{"formula": "Sn₂₀Te₉S₃₀Cl₂₀", "sg": "#1", "case": "no spin", "xc": "r2SCAN+rVV10", "cell volume per atom [Å³/atom]": 28.3}
{"formula": "HfZn", "sg": "#221", "xc": "r2SCAN meta-GGA", "net spin moment [μB/atom]": 0.00}
{"formula": "NiPtO₃", "sg": "#12", "xc": "r2SCAN+U", "heat of formation [eV atom⁻¹]": -0.80}
{"formula": "HfTi₂Nb₄Mo", "sg": "#166", "xc": "r2SCAN meta-GGA", "D_calc [g/cm^3]": 8.63, "formation energy with respect to competing phases [meV atom⁻¹]": 48, "cohesive energy (E_coh) [eV atom⁻¹]": 5.87, "DOS at E_F [per eV per atom]": 1.33}
{"formula": "Cs₂TiTe₃", "sg": "#63", "case": "(021)-oriented surface", "xc": "r2SCAN+rVV10", "surface energy per unit area [J/m²]": 0.30}
{"formula": "Pb₃Se₂S", "sg": "#194", "xc": "r2SCAN+rVV10", "cell volume per atom [Å³/atom]": 28.2}
{"formula": "WAl2C2", "sg": "P-6m2", "xc": "HSE06 hybrid DFT", "computed energy band gap [eV]": 0.00}
{"formula": "Zr4B6Se", "sg": "P-6m2", "xc": "r2SCAN meta-GGA", "D_calc [g/cm^3]": 6.48, "cohesive energy (E_coh) [eV atom⁻¹]": 6.78, "DOS at E_F [per eV per atom]": 0.11}